Relaxed structures from a DFT study of Re on Ga's site in GaAl7N8 (Cm)

They can include metastable forms and reference structures, such as a clean host or a free molecule. Learned potentials proposed many of the starting structures, and made any amorphous part.

A periodic cell (Al28Ga3N32Re, charge +3, atomic moments summing to 0.9 μB), relaxed in r2SCAN with forces of up to 0.37 eV/Å left:
64
Lattice="-5.0094 -6.2314 -5.3961 5.0094 -6.2314 5.3961 -5.0098 -6.2314 5.3975" pbc="T T T"
Al -5.03 -7.798 -2.607
N -4.381 -9.351 -1.844
Al -2.493 -9.346 -1.806
N -4.411 -6.23 -1.813
Al -2.502 -6.229 -1.8
Al -2.493 -3.113 -1.806
Re -9.952 -12.461 0.019
N -6.943 -12.461 0.008
N -1.844 -12.461 0.01
N -6.969 -9.345 -0.001
Ga -5.006 -9.343 -0.009
N -1.907 -9.342 -0.002
N -1.952 -6.23 -0.007
Ga -0.006 -6.23 -0.003
N -1.907 -3.117 -0.002
Al -7.409 -10.885 0.918
N -4.392 -10.941 0.912
N 0.582 -10.872 0.876
N -4.393 -7.752 0.916
Al -2.502 -7.775 0.901
N 0.619 -7.816 0.926
Al -2.502 -4.684 0.902
N 0.619 -4.644 0.926
N 0.582 -1.588 0.875
Al -2.526 -10.829 0.951
N -6.91 -14.017 2.7
Al -5.001 -14.001 2.702
N -1.892 -14.025 2.704
N -6.91 -10.905 2.7
Al -5.001 -10.921 2.702
N -1.893 -10.897 2.704
Al -5.033 -7.852 2.651
N -1.899 -7.792 2.698
Al 0.005 -7.792 2.696
N -1.899 -4.667 2.698
Al 0.005 -4.668 2.696
Al -0.021 -10.893 2.79
Al 2.479 -6.23 3.52
N -4.416 -15.573 3.586
Al -2.511 -15.585 3.595
N -4.384 -12.461 3.561
Al -2.498 -12.461 3.605
N -4.416 -9.349 3.586
Al -2.511 -9.337 3.595
N 0.628 -9.341 3.552
N -4.367 -6.23 3.602
Al -2.387 -6.23 3.574
N 0.597 -6.23 3.604
Al -5.039 -15.479 5.347
Al -5.039 -9.443 5.347
N -1.899 -12.461 5.394
Al 0 -12.461 5.401
N -1.959 -9.346 5.395
Ga 0.003 -9.348 5.387
Al 0.009 -6.23 5.393
Al -2.501 -14.008 6.29
Al -2.501 -10.915 6.29
N 0.616 -10.939 6.313
Al 2.484 -7.861 6.347
Al -2.4 -7.806 6.314
N 0.618 -7.75 6.308
Al -0.024 -10.839 8.048
N -1.895 -14.014 8.098
N -1.895 -10.908 8.098

A periodic cell (Al28Ga3N32Re, charge -2), relaxed in r2SCAN with forces of up to 0.35 eV/Å left:
64
Lattice="-5.0094 -6.2314 -5.3961 5.0094 -6.2314 5.3961 -5.0098 -6.2314 5.3975" pbc="T T T"
Al -5.016 -7.77 -2.681
Al -7.517 -9.354 -1.811
N -4.391 -9.33 -1.817
Al -2.514 -9.324 -1.8
Al -2.534 -6.229 -1.787
Al -2.514 -3.135 -1.8
N -4.432 -6.23 -1.745
N -6.82 -12.461 0.02
N -6.98 -9.377 -0.013
Ga -5.027 -9.361 0.006
N -1.929 -9.339 0.001
N -1.986 -6.23 0.017
Ga -0.027 -6.23 -0.007
N -1.929 -3.121 0.001
N -2.032 -12.461 0.083
Al -7.543 -10.936 0.911
N -4.384 -10.924 0.935
Al -2.477 -10.907 0.918
N -4.429 -7.784 0.937
Al -2.519 -7.798 0.926
N 0.585 -7.843 0.863
Al -2.519 -4.662 0.926
N 0.585 -4.616 0.863
N 0.618 -10.868 1.006
N 0.618 -1.592 1.006
N -6.907 -13.995 2.715
Al -5.011 -13.999 2.697
N -1.901 -14.025 2.728
N -6.907 -10.927 2.716
Al -5.011 -10.923 2.697
N -1.901 -10.897 2.728
Al -0.007 -10.921 2.716
Al -5.095 -7.851 2.732
N -1.817 -7.824 2.684
Al 0.079 -7.809 2.67
Al 0.079 -4.65 2.67
N -1.818 -4.636 2.684
N -4.07 -6.23 3.188
N -4.401 -15.526 3.571
N -4.39 -12.461 3.558
Al -2.496 -12.461 3.593
N -4.401 -9.396 3.571
N 0.618 -9.361 3.579
Al -2.508 -9.337 3.585
Al -2.25 -6.23 3.578
N 0.641 -6.23 3.565
Al 2.707 -6.23 3.632
Re -4.862 -6.23 4.817
Al -5.03 -15.695 5.368
N -1.923 -12.461 5.399
Al -0.01 -12.461 5.442
N -1.97 -9.314 5.383
Ga -0.018 -9.33 5.402
Al -5.03 -9.228 5.368
Al 0.107 -6.23 5.388
Al -2.548 -14.041 6.258
Al -2.548 -10.881 6.258
N 0.581 -10.907 6.333
Al -2.534 -7.755 6.307
N 0.625 -7.767 6.331
Al 2.532 -7.784 6.314
N -1.982 -14.085 8.026
N -1.982 -10.837 8.027
Al -0.085 -10.84 8.128

A periodic cell (Al56Ga7N64Re, charge +4), relaxed in r2SCAN with forces of up to 0.11 eV/Å left:
128
Lattice="-10.0192 -6.2314 0.0014 10.0192 -6.2314 -0.0014 -0.0004 -6.2314 10.7936" pbc="T T T"
N -1.895 -9.346 0.001
Re -9.955 -6.23 0.004
N -6.921 -6.232 0.005
Al -4.955 -6.231 0
N 3.107 -6.231 0.003
Al 4.997 -6.231 -0.001
N -1.895 -3.117 0.001
N 0.6 -10.945 0.883
Al 2.677 -10.889 0.922
Al -7.343 -7.806 0.924
N -4.415 -7.768 0.927
Al -2.514 -7.774 0.922
N 0.616 -7.823 0.931
Al 2.512 -7.772 0.917
N 5.644 -7.741 0.918
N -4.415 -4.694 0.927
Al -2.515 -4.689 0.922
Al 2.512 -4.69 0.917
N 5.645 -4.72 0.917
N 0.617 -4.641 0.932
N 0.6 -1.517 0.884
Al -2.533 -10.798 0.971
Al 7.485 -7.896 0.97
Al -5.01 -10.912 2.715
N -1.879 -10.904 2.704
N 3.112 -10.909 2.71
Al 5.032 -10.905 2.724
N -6.908 -7.786 2.712
Al -4.987 -7.79 2.726
N -1.899 -7.796 2.701
Al -0.002 -7.78 2.711
N 3.119 -7.784 2.696
Al 5.009 -7.782 2.714
N 8.14 -7.791 2.702
N -1.9 -4.668 2.701
Al -0.002 -4.684 2.711
N 3.119 -4.679 2.696
Al -0.017 -14.03 2.827
Al -0.017 -10.896 2.828
Al -2.503 -12.463 3.619
N 0.609 -12.463 3.601
Al 2.523 -12.463 3.616
Al -7.476 -9.362 3.608
N -4.41 -9.354 3.598
Al 7.502 -9.364 3.612
Al -2.517 -9.33 3.613
N 0.642 -9.34 3.551
Al 2.543 -9.333 3.607
N 5.609 -9.341 3.597
N -4.38 -6.231 3.568
Al -2.485 -6.231 3.605
N 0.599 -6.232 3.597
Al 2.505 -6.231 3.594
N 5.643 -6.231 3.558
N 0.642 -3.123 3.551
Ga -5.006 -12.462 5.397
N -1.886 -12.463 5.397
Al 0.014 -12.463 5.427
N 3.061 -12.463 5.402
Ga 5.012 -12.462 5.405
Ga -10.012 -9.346 5.4
N -6.904 -9.345 5.402
Al -4.999 -9.348 5.403
N -1.939 -9.35 5.397
Ga 0.007 -9.348 5.398
N 3.115 -9.35 5.4
Al 5.02 -9.345 5.402
N 8.08 -9.345 5.396
N -1.892 -6.232 5.405
Al 0.009 -6.231 5.387
N 3.062 -6.231 5.392
Al -2.498 -14.015 6.301
N 0.625 -13.995 6.32
Al 2.522 -14.023 6.304
Al -7.488 -10.902 6.288
N -4.387 -10.873 6.317
Al -2.498 -10.911 6.301
N 0.626 -10.93 6.32
Al 2.522 -10.902 6.304
N 5.632 -10.872 6.326
Al 7.513 -10.905 6.277
N -4.388 -7.821 6.327
Al -2.506 -7.79 6.278
Al 2.531 -7.792 6.286
N 5.632 -7.821 6.316
N 0.633 -7.747 6.32
N 0.633 -4.716 6.32
Al -0.02 -17.036 8.03
Al -0.02 -7.89 8.029
N -1.895 -14.019 8.101
Al 0.002 -13.996 8.084
N 3.116 -14.017 8.102
N -6.911 -10.892 8.099
Al -4.989 -10.893 8.083
N -1.895 -10.907 8.101
Al 0.002 -10.93 8.084
N 3.116 -10.908 8.102
Al 5.006 -10.901 8.092
N 8.137 -10.906 8.099
Al -5.013 -7.793 8.093
N -1.883 -7.788 8.101
N 3.108 -7.802 8.097
Al 5.029 -7.801 8.082
Al 7.472 -12.463 8.864
Al -2.505 -15.564 8.983
N 0.601 -15.574 8.994
Al 2.513 -15.56 8.981
Al -7.324 -12.462 8.972
N -4.437 -12.463 8.99
Al -2.518 -12.463 8.982
N 0.624 -12.463 8.968
Al 2.52 -12.463 8.995
N 5.624 -12.463 9.008
Al -2.506 -9.361 8.983
N 0.6 -9.351 8.995
Al 2.513 -9.365 8.981
N 5.632 -9.352 8.958
N -4.387 -9.342 8.96
N 0.608 -6.23 9.042
Al -0.025 -15.468 10.74
Al -0.024 -9.458 10.741
N 3.043 -15.57 10.792
Ga 5.014 -15.565 10.78
N -1.971 -12.463 10.791
Ga -0.015 -12.463 10.79
N 8.249 -12.463 10.791
N 3.043 -9.355 10.792
Ga 5.014 -9.36 10.78

A periodic cell (Al56Ga7N64Re, charge +2, atomic moments summing to 1.8 μB), relaxed in r2SCAN with forces of up to 0.11 eV/Å left:
128
Lattice="-10.0192 -6.2314 0.0014 10.0192 -6.2314 -0.0014 -0.0004 -6.2314 10.7936" pbc="T T T"
N -1.906 -9.342 0.004
N -6.965 -6.232 0.004
Al -5.001 -6.232 0.001
N 3.108 -6.232 0.002
Al 5.006 -6.231 0
N 8.157 -6.232 -0.002
N -1.906 -3.122 0.003
Al -2.503 -10.867 0.931
N 0.618 -10.859 0.931
Al 2.583 -10.88 0.925
Al -7.437 -7.815 0.927
N -4.417 -7.759 0.925
Al -2.517 -7.782 0.914
N 0.614 -7.816 0.928
Al 2.509 -7.777 0.911
Al 7.516 -7.829 0.929
N 5.642 -7.747 0.919
N -4.417 -4.704 0.924
Al -2.518 -4.681 0.913
Al 2.509 -4.686 0.911
N 5.642 -4.716 0.919
N 0.614 -4.646 0.928
N 0.618 -1.604 0.932
N -1.893 -10.901 2.706
N 3.114 -10.909 2.709
Al 5.02 -10.904 2.715
N -6.905 -7.786 2.711
Al -4.999 -7.789 2.717
N -1.903 -7.794 2.699
Al -0.004 -7.784 2.706
N 3.116 -7.785 2.698
Al 5.013 -7.784 2.704
N 8.126 -7.794 2.704
N -1.903 -4.67 2.699
Al -0.004 -4.679 2.706
N 3.116 -4.678 2.698
Al 5.013 -4.679 2.704
Al -0.014 -14.034 2.773
Al -0.014 -10.893 2.772
Al -2.494 -12.463 3.609
N 0.596 -12.463 3.597
Al 2.505 -12.463 3.604
Al -7.486 -9.355 3.606
N -4.414 -9.352 3.598
Al 7.504 -9.356 3.602
Al -2.515 -9.339 3.603
N 0.635 -9.339 3.558
Al 2.533 -9.34 3.604
N 5.606 -9.342 3.596
N -4.383 -6.231 3.564
Al -2.489 -6.232 3.6
N 0.595 -6.231 3.596
Al 2.502 -6.231 3.594
N 5.64 -6.231 3.559
N 0.635 -3.124 3.559
N -1.896 -12.463 5.4
Al 0.008 -12.463 5.411
N 3.054 -12.463 5.397
Ga 5.007 -12.462 5.4
N -6.907 -9.346 5.402
Al -5.001 -9.346 5.4
N -1.951 -9.348 5.397
Ga -0.001 -9.348 5.396
N 3.113 -9.347 5.4
Al 5.018 -9.348 5.399
N 8.068 -9.347 5.396
Ga 10.018 -9.345 5.395
N -1.9 -6.231 5.399
Al 0.003 -6.231 5.39
N 3.056 -6.231 5.394
Ga 5.009 -6.231 5.395
Al -2.501 -14.016 6.303
N 0.617 -13.991 6.321
Al 2.513 -14.023 6.303
Al -7.501 -10.9 6.294
N -4.393 -10.872 6.318
Al -2.501 -10.909 6.302
N 0.617 -10.934 6.32
Al 2.513 -10.901 6.303
N 5.627 -10.874 6.323
Al 7.514 -10.908 6.291
N -4.393 -7.82 6.323
Al -2.506 -7.786 6.292
N 0.622 -7.754 6.314
Al 2.518 -7.794 6.293
N 5.627 -7.821 6.317
N 0.623 -4.709 6.314
Al -0.017 -17.083 8.052
N -1.901 -14.015 8.1
Al -0.002 -14.008 8.091
N 3.113 -14.022 8.1
N -6.905 -10.893 8.095
Al -4.998 -10.896 8.09
N -1.9 -10.911 8.1
Al -0.001 -10.918 8.091
N 3.113 -10.904 8.1
Al 5.011 -10.906 8.096
N 8.124 -10.905 8.096
Al -5.008 -7.788 8.097
N -1.895 -7.79 8.097
Al -0.017 -7.843 8.052
N 3.114 -7.801 8.094
Al 5.021 -7.798 8.089
Al 7.503 -12.463 8.945
N 0.633 -6.231 8.938
Al -2.498 -15.571 8.989
N 0.59 -15.578 8.996
Al 2.501 -15.569 8.985
Al -7.419 -12.463 8.96
N -4.438 -12.463 8.996
Al -2.523 -12.463 8.989
N 0.622 -12.463 8.962
Al 2.52 -12.463 8.993
N 5.62 -12.463 9.004
Al -2.498 -9.355 8.989
Al 2.501 -9.356 8.985
N 5.633 -9.351 8.957
N -4.387 -9.343 8.958
N 0.59 -9.348 8.996
N 3.051 -15.569 10.79
Ga 5.012 -15.567 10.787
Al -0.02 -15.513 10.771
Re -9.906 -12.463 10.79
N -1.968 -12.463 10.791
Ga -0.014 -12.463 10.791
Al -0.02 -9.413 10.771
N 3.05 -9.357 10.79
Ga 5.012 -9.358 10.787

A periodic cell (Al56Ga7N64Re), relaxed in r2SCAN:
128
Lattice="-10.0192 -6.2314 0.0014 10.0192 -6.2314 -0.0014 -0.0004 -6.2314 10.7936" pbc="T T T"
N -1.917 -9.332 0
Al -0.027 -9.299 0.002
Ga 5.019 -9.331 -0.001
N -6.999 -6.232 0
Al -5.047 -6.231 0.002
Ga -0.015 -6.231 0
N 3.12 -6.232 -0.001
Al 5.031 -6.231 0.001
N 8.201 -6.232 0
Al -0.027 -3.165 0.002
N -1.917 -3.131 0
Ga 5.02 -3.131 -0.001
Al -2.445 -10.925 0.896
Al 2.51 -10.866 0.929
Al -7.508 -7.83 0.931
N -4.422 -7.75 0.922
Al -2.524 -7.787 0.908
N 0.616 -7.801 0.924
Al 2.509 -7.779 0.904
Al 7.574 -7.769 0.895
N 5.66 -7.748 0.92
N -4.422 -4.712 0.921
Al -2.524 -4.676 0.908
N 0.616 -4.662 0.925
Al 2.509 -4.684 0.904
N 5.66 -4.714 0.92
N 0.629 -10.739 0.999
N 0.63 -1.724 0.999
Al -4.995 -10.908 2.695
N -1.907 -10.899 2.716
Al -0.025 -10.883 2.743
N 3.116 -10.909 2.713
Al 5.009 -10.908 2.707
N -6.903 -7.785 2.714
Al -5.011 -7.786 2.709
N -1.906 -7.793 2.699
Al -0.002 -7.788 2.701
N 3.118 -7.787 2.696
Al 5.024 -7.785 2.694
N 8.113 -7.796 2.714
Al 9.995 -7.812 2.742
N -1.906 -4.67 2.699
Al -0.002 -4.675 2.701
N 3.118 -4.677 2.696
Al -2.496 -12.463 3.602
N 0.585 -12.463 3.595
Al 2.491 -12.463 3.591
Al -7.496 -9.351 3.602
N -4.422 -9.346 3.597
Al -2.522 -9.345 3.595
N 0.626 -9.335 3.574
Al 2.523 -9.344 3.6
N 5.598 -9.348 3.596
Al 7.497 -9.349 3.594
N -4.384 -6.231 3.563
Al -2.49 -6.231 3.6
N 0.591 -6.232 3.596
Al 2.499 -6.232 3.59
N 5.631 -6.231 3.564
N 0.626 -3.128 3.575
N -1.904 -12.463 5.402
Al 0.002 -12.463 5.403
N 3.046 -12.463 5.393
Ga 5 -12.462 5.395
N 3.107 -9.351 5.4
N -6.912 -9.344 5.402
Al -5.008 -9.347 5.399
N -1.963 -9.347 5.396
Ga -0.009 -9.347 5.397
Al 5.011 -9.346 5.397
N 8.056 -9.347 5.395
Ga 10.01 -9.346 5.396
N -1.905 -6.231 5.401
Al 0.003 -6.231 5.396
N 3.048 -6.231 5.395
Ga 5.002 -6.231 5.396
Al -2.507 -14.017 6.303
N 0.611 -13.988 6.324
Al 2.508 -14.022 6.306
Al -7.514 -10.897 6.3
N -4.398 -10.872 6.321
Al -2.507 -10.909 6.303
N 0.611 -10.937 6.324
Al 2.508 -10.903 6.306
N 5.617 -10.873 6.319
Al 7.508 -10.909 6.3
N -4.402 -7.82 6.32
Al -2.511 -7.785 6.302
N 0.614 -7.765 6.305
Al 2.505 -7.797 6.298
N 5.621 -7.82 6.319
N 0.614 -4.698 6.304
N -1.905 -14.013 8.099
Al -0.003 -14.015 8.1
N 3.116 -14.021 8.1
Al 5.022 -14.016 8.103
N -6.901 -10.889 8.092
Al -5.009 -10.896 8.097
N -1.905 -10.913 8.099
Al -0.003 -10.91 8.1
N 3.116 -10.905 8.1
Al 5.022 -10.909 8.103
N 8.113 -10.899 8.09
Al 9.995 -10.882 8.06
N -1.907 -7.795 8.091
Al -0.025 -7.812 8.061
N 3.118 -7.806 8.09
Al 5.011 -7.797 8.095
N 0.649 -6.231 8.806
Al -7.49 -12.463 8.944
Al -2.496 -15.577 8.993
N 0.587 -15.581 8.999
Al 2.499 -15.576 8.992
N -4.441 -12.463 9.001
Al -2.529 -12.463 8.994
N 0.624 -12.463 8.96
Al 2.524 -12.463 8.995
N 5.635 -12.462 9.003
Al 7.562 -12.463 9.017
N -4.385 -9.347 8.957
Al -2.496 -9.349 8.993
N 0.587 -9.345 8.999
Al 2.499 -9.349 8.992
N 5.634 -9.347 8.955
N 3.067 -15.565 10.788
Re -9.603 -12.464 10.793
N -1.97 -12.463 10.792
N 3.067 -9.362 10.787

A periodic cell (Al56Ga7N64Re, charge -2), relaxed in r2SCAN:
128
Lattice="-10.0192 -6.2314 0.0014 10.0192 -6.2314 -0.0014 -0.0004 -6.2314 10.7936" pbc="T T T"
Al 0.025 -9.431 0.004
Ga -5.003 -9.327 0.001
N -1.9 -9.3 0.004
N -6.829 -6.232 0.002
Al -4.96 -6.232 0.005
Ga 0.035 -6.232 0.006
N 3.177 -6.232 0.007
Al 5.182 -6.231 0.004
N -1.9 -3.163 0.004
Ga -5.002 -3.136 0.002
Al 0.025 -3.032 0.004
N 0.703 -10.882 0.927
Al 2.527 -10.936 0.894
Al -2.502 -10.829 0.95
Al 7.518 -7.865 0.948
Al -7.493 -7.759 0.895
Al -2.473 -7.775 0.911
N 0.639 -7.835 0.912
Al 2.543 -7.79 0.896
N -4.361 -7.747 0.934
N -4.361 -4.716 0.933
Al -2.473 -4.688 0.911
Al 2.542 -4.674 0.896
N 0.639 -4.628 0.913
N 0.703 -1.581 0.927
N 5.605 -7.818 0.964
N 5.605 -4.644 0.963
Al 0.005 -13.977 2.633
Al 0.005 -10.949 2.633
Al -5.016 -10.895 2.718
N -1.91 -10.879 2.747
N 3.146 -10.915 2.707
N -6.874 -7.78 2.708
Al -4.988 -7.783 2.704
N -1.877 -7.79 2.708
Al 0.03 -7.807 2.692
N 3.107 -7.789 2.714
Al 5.004 -7.799 2.717
N 8.11 -7.815 2.745
Al -4.988 -4.679 2.704
N -1.878 -4.673 2.707
Al 0.03 -4.657 2.693
N 3.107 -4.674 2.714
Al -2.487 -12.463 3.599
N 0.601 -12.463 3.608
Al 2.498 -12.463 3.583
N 0.624 -9.37 3.557
Al 2.515 -9.363 3.59
N 5.609 -9.356 3.611
Al 7.515 -9.358 3.609
Al -7.504 -9.332 3.591
N -4.41 -9.339 3.612
Al -2.504 -9.336 3.61
N -4.358 -6.232 3.565
Al -2.463 -6.231 3.598
N 0.595 -6.232 3.604
Al 2.496 -6.232 3.6
N 5.629 -6.231 3.565
N 0.624 -3.094 3.558
Ga -5.01 -12.462 5.404
N -1.898 -12.463 5.405
Al 0.01 -12.463 5.391
N 3.056 -12.463 5.394
N -6.914 -9.352 5.402
Al -5.009 -9.35 5.399
N -1.949 -9.349 5.398
Ga 0.008 -9.342 5.396
N 3.105 -9.343 5.4
Al 5.01 -9.344 5.398
N 8.071 -9.346 5.396
Ga -5.011 -6.231 5.391
N -1.898 -6.231 5.398
Al 0.015 -6.231 5.419
N 3.055 -6.231 5.404
Ga 0.008 -3.12 5.396
Al -2.484 -14.019 6.305
N 0.618 -13.985 6.321
Al 2.507 -14.025 6.303
Al -7.518 -10.904 6.324
N -4.38 -10.871 6.32
Al -2.484 -10.907 6.306
N 0.618 -10.94 6.321
Al 2.507 -10.901 6.303
N 5.623 -10.868 6.306
Al 7.521 -10.899 6.285
N -4.396 -7.826 6.307
Al -2.499 -7.795 6.286
N 0.612 -7.759 6.342
Al 2.501 -7.79 6.323
N 5.639 -7.822 6.318
N 0.612 -4.703 6.342
Al -4.983 -14.022 8.102
N -1.878 -14.014 8.096
Al 0.026 -14.024 8.107
N 3.112 -14.035 8.092
N -6.868 -10.899 8.099
Al -4.983 -10.903 8.102
N -1.878 -10.912 8.096
Al 0.026 -10.901 8.107
N 3.112 -10.891 8.092
Al 5.008 -10.894 8.085
N 8.113 -10.885 8.052
Al -5.011 -7.8 8.086
N -1.907 -7.81 8.054
N 3.151 -7.796 8.097
Al -10.011 -10.951 8.179
Al 0.008 -7.744 8.177
N 5.573 -12.463 8.921
Al 7.498 -12.463 8.894
Al -2.468 -15.58 8.996
N 0.607 -15.576 8.991
Al 2.503 -15.593 8.995
Al -7.472 -12.463 9.022
N -4.378 -12.463 8.992
Al -2.478 -12.463 8.992
N 0.656 -12.463 8.958
Al 2.564 -12.463 9.008
N 0.607 -9.35 8.991
N -4.365 -9.346 8.955
Al -2.468 -9.347 8.996
Al 2.503 -9.333 8.995
N 5.654 -9.348 8.954
N 0.721 -6.232 8.961
N 3.081 -15.589 10.785
N -1.926 -12.463 10.792
N 7.508 -12.463 10.778
Re 9.386 -12.463 10.79
N 3.08 -9.337 10.785

A periodic cell (Al56Ga7N64Re, charge -1, atomic moments summing to 4 μB), relaxed in r2SCAN:
128
Lattice="-10.0192 -6.2314 0.0014 10.0192 -6.2314 -0.0014 -0.0004 -6.2314 10.7936" pbc="T T T"
Al 0.006 -9.37 -0.001
N -1.913 -9.342 0.009
N -6.876 -6.232 0.003
Al -4.983 -6.231 0.003
Ga 0.004 -6.231 -0.001
N 3.113 -6.232 0.002
Al 5.036 -6.231 0.004
N 7.785 -6.232 0.001
N -1.912 -3.122 0.009
Al 0.006 -3.093 -0.001
Al -2.542 -10.885 0.922
Al 2.539 -10.905 0.911
Al -7.481 -7.789 0.913
N -4.384 -7.755 0.927
Al -2.493 -7.79 0.909
N 0.611 -7.815 0.915
Al 2.507 -7.791 0.902
N 5.584 -7.781 0.94
Al 7.477 -7.81 0.921
N -4.384 -4.706 0.927
Al -2.493 -4.673 0.909
Al 2.507 -4.673 0.902
N 5.584 -4.682 0.94
N 0.611 -4.648 0.915
N 0.702 -10.769 0.99
N 0.702 -1.694 0.989
Al -0.002 -14.008 2.689
N -1.912 -10.897 2.709
Al -0.002 -10.917 2.688
N 3.14 -10.912 2.713
N -6.879 -7.783 2.715
Al -4.991 -7.785 2.708
N -1.893 -7.796 2.703
Al 0.011 -7.8 2.698
N 3.094 -7.789 2.709
Al 4.992 -7.794 2.709
N 8.107 -7.798 2.708
Al -4.991 -4.677 2.708
N -1.893 -4.668 2.703
Al 0.011 -4.663 2.699
N 3.095 -4.674 2.708
Al 4.992 -4.669 2.709
Al -2.498 -12.463 3.593
N 0.601 -12.463 3.609
Al 2.502 -12.463 3.591
N 0.616 -9.354 3.573
Al 2.51 -9.357 3.597
Al -7.509 -9.337 3.598
N -4.415 -9.347 3.604
Al -2.511 -9.348 3.599
N 5.604 -9.347 3.603
Al 7.508 -9.347 3.597
N -4.364 -6.231 3.565
Al -2.47 -6.232 3.599
N 0.585 -6.231 3.602
Al 2.485 -6.231 3.598
N 5.62 -6.231 3.561
N 0.617 -3.109 3.574
N -1.901 -12.463 5.397
Al 0.007 -12.462 5.395
N 3.056 -12.463 5.395
N -6.913 -9.346 5.401
Al -5.007 -9.347 5.399
N -1.959 -9.348 5.398
Ga -0.003 -9.345 5.397
N 3.106 -9.348 5.4
Al 5.012 -9.346 5.398
N 8.061 -9.347 5.396
Ga 10.016 -9.348 5.397
Ga -5.011 -6.231 5.394
N -1.902 -6.231 5.401
Al 0.008 -6.231 5.412
N 3.047 -6.231 5.4
Ga 5.002 -6.231 5.399
Al -2.496 -14.018 6.301
N 0.611 -13.985 6.32
Al 2.503 -14.023 6.301
Al -7.519 -10.899 6.313
N -4.388 -10.872 6.317
Al -2.496 -10.907 6.301
N 0.611 -10.939 6.319
Al 2.503 -10.903 6.301
N 5.621 -10.87 6.315
Al 7.517 -10.907 6.3
N -4.398 -7.823 6.316
Al -2.503 -7.787 6.301
N 0.609 -7.769 6.32
Al 2.501 -7.795 6.311
N 5.631 -7.821 6.316
N 0.609 -4.693 6.32
Al 0 -17.148 8.119
Al -4.989 -14.029 8.097
N -1.892 -14.018 8.097
Al 0.011 -14.019 8.099
N 3.105 -14.029 8.091
N -6.875 -10.888 8.093
Al -4.989 -10.896 8.097
N -1.892 -10.909 8.097
Al 0.011 -10.907 8.098
N 3.105 -10.898 8.092
Al 5.001 -10.901 8.091
N 8.109 -10.911 8.087
Al -5.019 -7.793 8.092
N -1.91 -7.784 8.088
Al 0 -7.777 8.119
N 3.145 -7.807 8.091
N 0.735 -6.232 8.821
Al -2.48 -15.586 8.997
N 0.598 -15.57 8.987
Al 2.498 -15.583 8.988
Al -7.449 -12.463 8.983
N -4.404 -12.463 8.99
Al -2.503 -12.463 8.99
N 0.63 -12.463 8.955
Al 2.53 -12.463 8.993
N 5.561 -12.463 8.968
Al 7.467 -12.463 8.968
N 0.598 -9.356 8.987
N 5.646 -9.353 8.954
N -4.374 -9.341 8.955
Al -2.479 -9.34 8.997
Al 2.498 -9.343 8.988
N 3.067 -15.577 10.78
N -1.954 -12.463 10.79
Re 9.861 -12.463 10.771
Ga -5.014 -9.353 10.789
N 3.067 -9.349 10.78
Ga 5.005 -9.341 10.788
